LDA+U run on Mn2SeSO8 [Amm2] (remark: doubtful: it includes the strain energy of another functional's geometry) finished: energy of mixing ΔE_mix (reference states: MnSO4 and MnSeO4, both in space group Cmcm) = 5.405 meV per atom